Computed values

* clean Pt(111), Cl atom (bonded to 3 Pt of the surface; one of 2 alike) of the adsorbed product of the step MoO2Cl* → MoO2* + Cl* (earlier: MoO2Cl2 dissociates at its bond to Cl), coverage 0.94 per nm²: r2SCAN ΔSCF on r2SCAN+rVV10 geometries (remark: its lab check passed, but had no case like this; the program warned about the relaxation's electronic state; the product may have lower forms) Cl 2p3/2 XPS peak position on a Fermi-referenced binding-energy scale calibrated with one measured line 198.32 eV
* rhombohedral LaAlO<sub>3</sub>, N incorporated on the O sublattice (NO), charge -1: DFT (r2SCAN) q<sub>Bader</sub>(Al) averaged over 2 atoms 1.9 Å from the defect center 2.50 e, atoms-in-molecules (AIM) charge of one lanthanum atom 2.5 Å from the defect's center 2.09 e, q<sub>Bader</sub>(La) averaged over 2 atoms 2.6 Å from the defect center 2.11 e, q<sub>Bader</sub>(O) averaged over 2 atoms 2.7 Å from the defect center -1.56 e, q<sub>Bader</sub>(O) averaged over 6 atoms 2.8 Å from the defect center -1.55 e, atoms-in-molecules (AIM) charge of one lanthanum atom 2.8 Å from the defect's center 2.12 e
* a free-standing (101) film of 2 cation layers cut from tetragonal (P42/nmc) HfO2, indexed on a 3.6 × 3.6 × 5.2 Å cell, with 4 H2O taken up on each face per 45 Å² cell: LDA on r2SCAN+rVV10 geometries (remark: not checked against measurements) E(parent bulk) − E(monoclinic P21/c bulk) 114.6 meV per cation
* Mo substituting for one Ir atom in the first layer of the Ir(100) surface: rev-vdW-DF2 (remark: the real surface reconstructs, unlike this one) Δz of Mo from the topmost clean-surface atoms (positive outward) 0.04 Å, off-site relaxation distance of molybdenum 0.04 Å, r(Mo–nearest Ir) 2.64 Å, AIM atomic charge q_Mo 0.94 e, maximum atomic displacement d<sub>max</sub> in the host 0.05 Å
* SiC (#186), one B atom replacing one Si atom at the (0001)-plane stacking fault SF(4,1), 4H polytype, Zhdanov numbers counted towards the Si face, charge -1: PBEsol on rescaled r2SCAN geometries (VASP) (remark: not checked against measurements; uncertain by about 0.005 eV from the potential step across the fault) segregation energy (on the site nearest the fault plane, negative if bound, from the bulk's hexagonal site, from the side of the polar fault on which the guest's energy is lower) -0.008 eV, segregation energy (on the lowest site near the fault, negative if bound, from the bulk's hexagonal site, from the side of the polar fault on which the guest's energy is lower) -0.051 eV
* fluorinated (-111)-oriented slab of monoclinic ZrO<sub>2</sub> with 18.0 × 10¹⁴ fluorine atoms per cm², reaction Zr(hfac)2* + F* + Hhfac(g) → Zr(hfac)3* + HF(g) at a top Zr atom (originally bonded to already come out onto the surface, 6.4 Å from its site, and has 6 F), in a rebuilt form of the surface, 1.33 nm² cell: HSE06-D3(BJ)//r2SCAN+rVV10 (remark: not checked against measurements; crowded by its periodic images; the surface has many rebuilt forms, and lower ones may exist; the surface is metastable, as it has a lower form) ΔE<sub>rxn</sub> for the ligand-uptake step 0.05 eV
* Cu-Al compound CuAl (#12), vacancy-mediated Cu self-diffusion jump, 2.54 Å jump with fractional vector 0.11, 0, -0.23, from the 2a Cu site to the 4i Cu site whose nearest neighbor is Al at 2.49 Å, cell with β = 125°: PBEsol + a wind-force scattering model (remark: the same calculation in r2SCAN missed its lab check) electron-wind parameter K = ρZ_wind for I ∥ jump vector, counted negative when the wind drives the atom along the electron flow -109 μΩ cm
* tantalum carbide (TaC) (#225), randomly distributed H_C substitutional defects, 12.0 per 100 lattice sites, or 24% of the C sites, atoms at rest, averaged over directions: PBEsol + Kubo-Greenwood (remark: not checked against measurements) ρ<sub>res</sub> 137 μΩ cm, specific residual resistivity of the defects ρ<sub>0</sub>/c 11 μΩ cm per % of sites
* low quartz (SiO<sub>2</sub>), N–N defect pair (NO–NO), charge +1, spin 1/2, about C1 symmetry, nucleus: Si with 3 O at 1.58 to 1.61 Å and 1 N at 1.81 Å, 1.81 Å from the atom with the most spin: hybrid DFT (HSE06) spin density integrated over the atom's Voronoi cell 0.005 electrons, l = 0 projected spin population in the atom's PAW sphere -0.002 electrons, p contribution to the site's PAW-sphere spin magnetisation -0.003 electrons, N<sub>d</sub>↑ − N<sub>d</sub>↓ in the atom's PAW sphere 0.003 electrons
* 180° domain wall on the (100) plane in tetragonal PbTiO<sub>3</sub>, at +1% biaxial strain across the polar axis: HSE06 on r2SCAN+rVV10 geometries (remark: not checked against measurements) domain wall energy 188.4 mJ/m²
* wurtzite AlN (P63mc), Gd on Al's site, neutral, averaged over directions: HSE06 (partly with r2SCAN force constants) + T-matrix and Boltzmann transport (remark: the same calculation in r2SCAN missed its lab check) k<sub>L</sub> (300 K, defect conc. 1e17 cm⁻³) 336 W/m-K, lattice thermal conductivity at 300 K for a defect concentration of 1 × 10¹⁸ cm⁻³ 314 W/m-K, κ<sub>lat</sub>(300 K) at a defect concentration of 1×10¹⁹ cm⁻³ 242 W/m-K, lattice thermal conductivity κ<sub>L</sub> (300 K, 1e20 defects/cm³) 113 W/m-K, phonon heat conductivity for 1 × 10²¹ defects per cubic centimeter at 300 K 29.7 W/m-K
* Cl absorbed interstitially just under the Si-terminated (112) surface of MoSi<sub>2</sub> (tetragonal), 1.2 Cl atoms/nm², most stable site 2.15 to 4.3 Å deep: RPBE on rescaled rev-vdW-DF2 geometries (remark: the same calculation in rev-vdW-DF2 missed its lab check on pure metals; metastable, as a structure with a displaced host atom lies over 1 eV lower) absorption energy E<sub>abs</sub> of Cl referenced to HCl(g) − 1/2 H<sub>2</sub>(g) (negative when exothermic) 8.16 eV, relative energy vs. surface Cl 9.41 eV